sodium gallium iodide (Na<sub>3</sub>GaI<sub>4</sub>) (I4/mmm), neutral Na-on-Ga antisite, 32-atom cell, chemical potentials of the pure elements | hybrid DFT (HSE06) (remark: doubtful: it includes the strain energy of another functional's geometry) | defect formation energy: -2.1 eV
NiTeO2 (R-3m), neutral O vacancy, 32-atom cell, from the pure elements | DFT (PBEsol) (remark: doubtful: two programs disagree under PBEsol) | defect formation energy: 0.9 eV
platinum zinc arsenide (Pt<sub>5</sub>ZnAs) (P4/mmm), neutral interstitial B, 28-atom cell, chemical potentials of the pure elements | optB88-vdW (remark: doubtful: it includes the strain energy of another functional's geometry) | defect formation energy: 0.9 eV
BaCo<sub>2</sub>P<sub>2</sub>O<sub>8</sub> (R-3), neutral O vacancy (4-fold site), 52-atom cell, chemical potentials of the pure elements | r2SCAN+rVV10 (remark: doubtful: it includes the strain energy of another functional's geometry) | defect formation energy: 3.7 eV